Zr2RhHg in P4/mmm by PET-OMat-S (machine-learned potential) → lowest q = 0 optical phonon frequency ν_opt (minus sign if imaginary) 68.46 cm⁻¹
Hf2AlNaO6 in R3 by MACE-MPA-0+D3(BJ) (machine-learned potential) → arithmetic mean of the Voigt and Reuss shear moduli 86.94 GPa, isotropic Young's modulus in the Voigt–Reuss–Hill (VRH) scheme 220.0 GPa, second-order elastic constant C11 282.5 GPa, second-order elastic constant C12 112.5 GPa, second-order elastic constant C13 86.30 GPa, second-order elastic constant C33 271.2 GPa